First-principles data

Q: What does r²SCAN+rVV10 give for a (213)-oriented surface of Li3InBi2 (#122)?
A: The specific surface energy is 0.5 J m-2.

Q: What does r²SCAN+rVV10 give for the (100) surface of CaPb3Te4 (Pm-3m)?
A: The specific surface energy is 0.4 J m-2.

Task: estimate the r²SCAN+rVV10 result for the (1-10) surface of (NO)(PF6) (P1).
Answer: specific surface energy 0.2 J m-2

Task: estimate the DFT (r2SCAN) result for a (211)-oriented surface of LaFeC2 (#38).
Answer: specific surface energy 1.5 J m-2

Q: What does DFT (PBEsol) give for the (10-11) surface of Ti2VC3 (P63/mmc)?
A: The specific surface energy is 2.7 J m-2.

Q: What does r²SCAN+U give for a (100)-oriented surface of NiGeO3 (#12)?
A: The specific surface energy is 0.4 J m-2.

Task: estimate the DFT (r2SCAN) result for a (211)-oriented surface of ordered Sn0.25Ge0.5Si0.25 (#122) (remark: may be polar).
Answer: specific surface energy 1.1 J m-2

Q: What does r²SCAN+rVV10 give for the (100) surface of In2SbAs (P-4m2)?
A: The specific surface energy is 0.6 J m-2.